| compound | symmetry | case | method | result |
|---|---|---|---|---|
| Sc2ZrPd | P4/mmm | neutral Sc-on-Zr antisite, 32-atom cell | PBEsol | DOS within ~0.4 eV of EF 1.081 states/eV per atom |
| gittinsite (ZrCaSi2O7) | - | gallium replacing silicon, 1 out of 6 | r2SCAN | energy of substitution 5.79 eV |
| CoTi3 (1 0 0) surface | Imm2 | d_slab = 8.6 Å | r2SCAN | E_vac − EF 3.56 eV |
| ordered GaSe0.5S0.5 | Pm | freestanding sheet, 2 ML | r2SCAN+rVV10 | hole effective mass (harmonic mean over directions) 3.524 m_0 |